First-principles data

| Crystal | Case | Functional | Remark | Ir magnetic moment (Hirshfeld) [Bohr magnetons] | net spin magnetization [Bohr magnetons] |
|---|---|---|---|---|---|
| one Ir atom on a free-standing pristine TaS$_{2}$ monolayer with the trigonal prismatic 1H structure | at its deepest site | rev-vdW-DF2 | - | 0.00 | 0 |
| one Ir atom on defect-free freestanding single-layer 1T-TiS$_{2}$ | at its deepest site | r2SCAN+rVV10 | the spin state depends on the k-mesh | 0.00 | 0.07 |